{"compound": "Ni-Cu-Au compound Ni8CuAu", "space_group": "C2/m", "method": "PET-OMat-S (machine-learned potential)", "bulk elastic modulus [GPa]": 186}
{"compound": "calcium iron oxide (Ca3FeO4)", "space_group": "Pm-3m", "method": "DFT (PBEsol)", "bulk elastic modulus [GPa]": 129}